First-principles data

## amorphous In-Ga-Zn-O (In:Ga:Zn = 5:1:6), In atom (bonded to 6 O at 2.10 to 2.37 Å), pristine, quenched model 5
HSE06 on r²SCAN geometries results
remark: such values missed their lab check, which had only other elements; a learned potential made the glass
¹¹⁵In NMR quadrupolar coupling parameter C_Q: -146 MHz

## V monomer on bare MgO(100)
HSE06+D3(BJ)//r²SCAN+rVV10 results
remark: the same calculation in r2SCAN+rVV10 missed its lab check on metal adatoms; functionals disagree on its spin
Ead, free-atom reference (negative for exothermic adsorption): -1.318 eV

## magnesium diffusion along the coincidence-site-lattice interface between rhodium (111) and titanium-terminated TiN(111), coincidence-site match of 16:13 surface cells, θ = 13.9°, TiN strain -0.4%, -0.4%
r2SCAN results
remark: this method missed its lab check; an idealized interface; metastable, as the host can rebuild around the defect
migration energy of the substitutional magnesium–rhodium vacancy complex along [-101]: 1.82 eV
migration energy of the substitutional magnesium–rhodium vacancy complex along [1-21]: 1.82 eV

## I-precovered Mo(321) (6.3 I per nm²) with adsorbed NH3, lateral cell area: 1.11 nm²
rev-vdW-DF2 results
minimum bond length from adsorbed-species nitrogen to surface molybdenum: 2.28 angstrom
N-H bond length of the adsorbed species: 1.03 angstrom

## ordered Hf0.5Zr0.5O2 (space group Pc), oxygen vacancy paired with a magnesium atom occupying a hafnium lattice site, polar orthorhombic phase, Hf and Zr in alternate (001) planes, charge -1, spin 1/2, on the O site with 2 Hf and 1 Zr at a mean 2.11 Å, about C1 symmetry, nucleus: Zr with 6 O at 2.02 to 2.23 Å, with the most spin
HSE06 results
e²qQ/h (⁹¹Zr): -59.2 MHz
EFG asymmetry parameter η: 0.28
spin density integrated over the atom's Voronoi cell: 0.294 electrons
atomic s spin population ρs (PAW sphere): 0.029 electrons
atomic p spin population ρp (PAW sphere): 0.006 electrons
Nd↑ − Nd↓ in the atom's PAW sphere: 0.124 electrons

## Re_W defect in a free-standing 2H-WSe2 monolayer
HSE06 results
remark: a charge is only barely stable; such values missed their lab check
(0/−1) thermodynamic transition level above the valence band edge: 1.96 eV
(0/−1) thermodynamic transition level below the conduction band edge: 0.12 eV
absolute (0/-1) transition level (vacuum level = 0): -3.52 eV

## adlayer of MoCp on Si-terminated Mo5Si3(110), lateral cell area: 1.68 nm²
rev-vdW-DF2 results
Φ(θ = 0.6 nm⁻²): 4.56 eV
mean atoms-in-molecules (Bader) net charge per adsorbate at 0.6 per square nanometre: 0.26 e
Φ(θ = 1.2 nm⁻²): 4.31 eV
mean atoms-in-molecules (Bader) net charge per adsorbate at 1.2 per square nanometre: 0.23 e
Φ(θ = 1.8 nm⁻²): 4.15 eV
mean atoms-in-molecules (Bader) net charge per adsorbate at 1.8 per square nanometre: 0.21 e

## corundum (alumina), zirconium atom occupying an aluminum lattice site paired with an yttrium atom occupying an aluminum lattice site, charge -1, spin 1, about C1 symmetry, nucleus: O with 3 Al at 1.82 to 2.06 Å and 1 Y at 2.23 Å, 3.34 Å from the atom with the most spin
PBEsol on HSE06 geometries results
a_iso(¹⁷O): -4.12 MHz
A_dip(¹⁷O) (A∥ = A_iso + 2A_dip): -1.51 MHz
e²qQ/h for ¹⁷O: 3.05 MHz
spin density integrated over the atom's Voronoi cell: 0.042 electrons